bare Ru(0001) versus amorphous TiO2 with 4.1 OH per nm², initial uptake of tricarbonyl(trimethylenemethane)ruthenium with no inhibitor, precursor at 10 Pa | transition-state theory on r2SCAN+rVV10 (no better than guessing on published processes) (remark: this method missed its lab check on sticking probabilities; first steps on ideal surfaces, not a film's selectivity; one patch of a glass that a learned potential made; this approach missed its lab check on selectivity; uptake on Ru(0001) may be too high) | log10 of the uptake rate on Ru(0001) over that on TiO2 (150 °C) 9.1 | log10 of the uptake rate on Ru(0001) over that on TiO2 (250 °C) 8.5